Nb2CuTl3Se12 (#14) by DFT (PBE) (remark: it relaxed far from the starting structure) → theoretical band gap 1.00 eV
tetragonal TlSe (I4/mcm), on the r2SCAN+rVV10 structure by QSGW with the vertex → theoretical band gap 0.76 eV; vs experimental value: band gap 0.74 eV (298 K)
marcasite-type iron diselenide by HSE06+D3 → spin magnetic moment of Fe 0.00 μ_B
trippkeite (copper(II) metaarsenite) by LAK, Reuss's bound, as under hydrostatic pressure → bulk modulus B_0 34 GPa